DFT results

We ran HSE06+SOC on holes in the valence band of SnZr3O8 (space group I-42m) and found that its 600 K Seebeck coefficient when doped to 1e+18 carriers per cubic centimeter is 830 uV/K, its 600 K Seebeck coefficient when doped to 1e+19 carriers per cubic centimeter is 632 uV/K, its 600 K Seebeck coefficient when doped to 1e+20 carriers per cubic centimeter is 436 uV/K and its 600 K Seebeck coefficient when doped to 1e+21 carriers per cubic centimeter is 250 uV/K.
When Mg2(SeO3)F2 (space group Pnma) is calculated with r²SCAN, the ω_max is 870 cm⁻¹, the mean phonon frequency is 363 cm⁻¹, the Debye temperature from the mean lattice vibrational frequency is 697 K, the largest phonon band gap is 117 cm⁻¹, the E_ZPE is 67.6 meV atom⁻¹ and the c_v at 298 K is 0.714 J/g·K.
When Cu2Mg2Ba3Sb4 (space group P-3m1) is calculated with r²SCAN+rVV10, the Ba c-axis RMS displacement at 298 K is 0.102 angstrom, the rms thermal displacement of Ba atoms normal to the c axis at 298 K is 0.102 angstrom, the Mg c-axis RMS displacement at 298 K is 0.108 angstrom, the rms thermal displacement of Mg atoms normal to the c axis at 298 K is 0.109 angstrom, the Cu c-axis RMS displacement at 298 K is 0.122 angstrom and the rms thermal displacement of Cu atoms normal to the c axis at 298 K is 0.110 angstrom.
When Cd2TeS (space group I-42d) is calculated with r²SCAN+rVV10, the Δa/a_0 in percent at a ΔV/V_0 of 1% is 0.34 and the per cent change in c-axis length for a unit-cell volume change of 1 per cent is 0.32.
When Ba3Nb2MoO9 (space group P-3m1) (at 300 K) is calculated with r²SCAN+U, the median mean free path of heat-carrying phonons is 36 nm, the median group speed of heat-conducting phonon modes is 3.1 km s⁻¹ and the median lifetime of heat-carrying phonons is 11 ps.
When electrons in Sr2ZnGe2O7 (space group P-421m) is calculated with r²SCAN+SOC, the highest power factor normalised by the relaxation time at 300 K is 2.6 ×10¹⁰ W/(m K² s), the highest power factor normalised by the relaxation time at 600 K is 7.2 ×10¹⁰ W/(m K² s) and the highest power factor normalised by the relaxation time at 900 K is 13 ×10¹⁰ W/(m K² s).
When BeHgTe2 (space group Pmc2_1) is calculated with r²SCAN+rVV10, the mean phonon frequency ⟨ω⟩ for Hg atoms is 64 cm⁻¹, the mean phonon frequency ⟨ω⟩ for Be atoms is 404 cm⁻¹ and the mean phonon frequency ⟨ω⟩ for Te atoms is 113 cm⁻¹.
We ran r²SCAN on SnCu4P10 (space group R3m) and found that its ω_max is 504 cm⁻¹, its mean phonon frequency is 267 cm⁻¹, its Debye temperature from the mean lattice vibrational frequency is 513 K, its largest phonon band gap is 31 cm⁻¹, its E_ZPE is 49.7 meV atom⁻¹ and its c_v at 298 K is 0.465 J/g·K.
When n-type carriers in SrO3 (space group Aea2) is calculated with HSE06+SOC, the 900 K Seebeck coefficient when doped to 1e+18 carriers per cubic centimeter is -676 uV/K, the 900 K Seebeck coefficient when doped to 1e+19 carriers per cubic centimeter is -479 uV/K, the 900 K Seebeck coefficient when doped to 1e+20 carriers per cubic centimeter is -286 uV/K and the 900 K Seebeck coefficient when doped to 1e+21 carriers per cubic centimeter is -136 uV/K.
When Ba2O5S (space group C2/m) is calculated with r²SCAN (remark: without LO-TO splitting), the highest optical phonon frequency at Γ is 1140 cm⁻¹.
We ran r²SCAN+SOC on holes in stannite Ag2CdGeSe4 (space group I-42m) (remark: The undoped crystal's own electrons and holes change the coefficient by 10 μV/K or more up to 10¹⁹ per cm³ at 600 K and up to 10²⁰ at 900 K, and the second set's often at heavier doping and lower temperature too. Those values, of which some even have their sign reversed, hang on the gap, and on giving electrons and holes the same relaxation time. r2SCAN usually makes a gap too narrow. HSE06 gives these bands a gap of 0.81 eV) and found that its peak τ-scaled power factor σS²/τ at 300 K under the constraint abs(S) ≥ 100 μV K⁻¹ is 13 ×10¹⁰ W/(m K² s).
When Rh2ZnTe4 (space group Fd-3m) (at 300 K) is calculated with r²SCAN+rVV10, the median mean free path of heat-carrying phonons is 140 nm, the median group speed of heat-conducting phonon modes is 2.0 km s⁻¹ and the median lifetime of heat-carrying phonons is 57 ps.
When PrPS (space group Pnma) (at 300 K) is calculated with r²SCAN, the frequency at 50% cumulative lattice thermal conductivity is 62 cm⁻¹ and the frequency at 90% cumulative lattice thermal conductivity is 139 cm⁻¹.
When SbB2O4F (space group P3_2) is calculated with r²SCAN, the ω_max is 1175 cm⁻¹, the ω_LO,max at Γ is 1171 cm⁻¹, the mean phonon frequency is 551 cm⁻¹, the Debye temperature from the mean lattice vibrational frequency is 1058 K, the largest phonon band gap is 55 cm⁻¹ and the E_ZPE is 102.6 meV atom⁻¹.
We ran HSE06+SOC on electrons in Mg2AsPO7 (space group Cm) and found that its 300 K Seebeck coefficient when doped to 1e+18 carriers per cubic centimeter is -400 uV/K, its 300 K Seebeck coefficient when doped to 1e+19 carriers per cubic centimeter is -209 uV/K and its 300 K Seebeck coefficient when doped to 1e+20 carriers per cubic centimeter is -67 uV/K.
We ran r²SCAN+rVV10 on PbThI6 (space group P-31c) (at 300 K) and found that its a-axis κ_ph within one 100 nm crystallite is 0.28 W m⁻¹ K⁻¹, its b-axis lattice thermal conductivity of a single 100 nm grain is 0.28 W m⁻¹ K⁻¹ and its lattice thermal conductivity along the c axis within a single 100 nm grain is 0.39 W m⁻¹ K⁻¹.
We ran PBEsol+SOC on Pt3Pa (space group P6_3/mmc) and found that its energy below which phonons contribute half of the electrical resistivity at 77 K is 9.4 meV.
When MgAl2O4 (space group P3m1) (at 300 K) is calculated with r²SCAN, the a-axis κ_ph within one 100 nm crystallite is 13 W m⁻¹ K⁻¹, the b-axis lattice thermal conductivity of a single 100 nm grain is 13 W m⁻¹ K⁻¹ and the lattice thermal conductivity along the c axis within a single 100 nm grain is 12 W m⁻¹ K⁻¹.
We ran r²SCAN on Ba2TeO5 (space group C2) and found that its single-crystal elastic constant C46 is -3.5 GPa.
We ran r²SCAN+SOC on n-type carriers in AuLaBaSe2S (space group Cmcm) and found that its 300 K Seebeck coefficient when doped to 1e+18 carriers per cubic centimeter is -515 uV/K, its 300 K Seebeck coefficient when doped to 1e+19 carriers per cubic centimeter is -321 uV/K, its 300 K Seebeck coefficient when doped to 1e+20 carriers per cubic centimeter is -149 uV/K and its 300 K Seebeck coefficient when doped to 1e+21 carriers per cubic centimeter is -38 uV/K.
When SnTb2S5 (space group Pbam) is calculated with HSE, the intrinsic carrier concentration at 600 K is 6.2e+15 cm^-3 and the intrinsic carrier concentration at 900 K is 2.7e+17 cm^-3.
We ran r²SCAN on Dy4B6O15 (space group C2/c) (at 300 K) and found that its percentage ratio of third-order to harmonic forces under classical thermal sampling is 11, its percent 4-phonon contribution to τ⁻¹ of heat-carrying phonons is 5 and its off-diagonal contribution to lattice thermal conductivity in percent is 14.
We ran r²SCAN+U+rVV10 on Mn3Tl2Cl8 (space group C2/m) (at 300 K) and found that its 50% thermal conductivity accumulation frequency at 100 nm grain size is 27 cm⁻¹ and its 90% thermal conductivity accumulation frequency at 100 nm grain size is 128 cm⁻¹.
When MnTiS3O12 (space group R3c) is calculated with r²SCAN+U (remark: without LO-TO splitting), the highest optical phonon frequency at Γ is 1331 cm⁻¹.